WIr (P4/mmm) by r²SCAN => total magnetic moment per atom 0.00 Bohr magnetons per atom